Calculated properties

At the transition-state theory on r2SCAN+rVV10 level, the reaction O-H* + SiMe3(NMe2) → O-SiMe3* + HNMe2 (SiMe3(NMe2) = (dimethylamino)trimethylsilane) on hydroxylated SiO₂(101) in the α-cristobalite phase with 4.9 single (Q³) silanol sites per nm² (1.63 nm² supercell, gas pressure 10 Pa) (remark: this method missed its lab check on sticking probabilities) shows an Arrhenius activation energy of the surface reaction starting from the adsorbed state at 250 °C of 0.66 eV, a log10 A (s⁻¹), reaction from the adsorbed state, 250 °C of 11.4, a log10 of the first-order rate constant for reaction of the adsorbed species, in s⁻¹, at 250 °C of 5.0, a log10 kr (reverse reaction, kr in s⁻¹) at 250 °C of 3.1 and a log10 of the reaction probability per surface collision at 250 °C of -4.0.